{"compound": "MnFe2As3", "space_group": "P63/mcm", "method": "PBE", "formation energy [eV/atom]": -0.14}
{"compound": "ReAsTe", "space_group": "Pmn21", "system": "no spin", "method": "r²SCAN", "formation energy [eV/atom]": -0.02}
{"compound": "Ba3VO3(BO3)", "space_group": "P21", "method": "r²SCAN", "formation energy [eV/atom]": -2.92}
{"compound": "Sc3GaC", "space_group": "Pm-3m", "method": "r²SCAN", "formation energy [eV/atom]": -0.79}
{"compound": "Li7Ti2Ag6", "space_group": "I4/mmm", "method": "PBEsol", "formation energy [eV/atom]": -0.14}
{"compound": "Li2ThSe3", "space_group": "C2/m", "method": "rev-vdW-DF2", "formation energy [eV/atom]": -1.52}
{"compound": "CF2", "space_group": "Pnma", "method": "r2SCAN+rVV10", "formation energy [eV/atom]": -1.51}
{"compound": "LaNiF7", "space_group": "P-1", "method": "r²SCAN", "formation energy [eV/atom]": -2.93}
{"compound": "Ba2IrTaSe6", "space_group": "P-3m1", "method": "r2SCAN+rVV10", "formation energy [eV/atom]": -1.36}
{"compound": "BaLaI4", "space_group": "C2/c", "method": "r²SCAN", "formation energy [eV/atom]": -1.88}
{"compound": "Y2Fe2Co15", "space_group": "R-3m", "method": "r²SCAN", "formation energy [eV/atom]": -0.09}
{"compound": "Ba2AlUO6", "space_group": "Fm-3m", "method": "HSE06", "formation energy [eV/atom]": -3.29}
{"compound": "NaI·H2O", "space_group": "Pmma", "method": "r2SCAN+rVV10", "formation energy [eV/atom]": -1.23}
{"compound": "CaIrSi3", "space_group": "I4mm", "method": "PBE", "formation energy [eV/atom]": -0.63}
{"compound": "Ta2VCAs", "space_group": "Cmcm", "method": "r²SCAN", "formation energy [eV/atom]": -0.61}
{"compound": "RbLiTeO3", "space_group": "R3", "method": "PBE", "formation energy [eV/atom]": -1.52}
{"compound": "CsHfTaO5", "space_group": "C2/m", "method": "r²SCAN", "formation energy [eV/atom]": -3.18}
{"compound": "CsNaGa2H8", "space_group": "R-3", "method": "r²SCAN", "formation energy [eV/atom]": -0.22}
{"compound": "NaScCrF6", "space_group": "Pc", "method": "r2SCAN+U", "formation energy [eV/atom]": -3.46}
{"compound": "K2CN2", "space_group": "C2/m", "method": "r²SCAN", "formation energy [eV/atom]": -0.60}
{"compound": "Sr2Be(CN)2", "space_group": "I4/mmm", "method": "r²SCAN", "formation energy [eV/atom]": -0.45}
{"compound": "BaHg2Sb2", "space_group": "P-3m1", "method": "r²SCAN", "formation energy [eV/atom]": -0.51}
{"compound": "Pr3Mg3CuAg2", "space_group": "P-62m", "method": "PBE", "formation energy [eV/atom]": -0.23}
{"compound": "Ti6PbBi", "space_group": "Pm-3", "method": "PBEsol", "formation energy [eV/atom]": -0.14}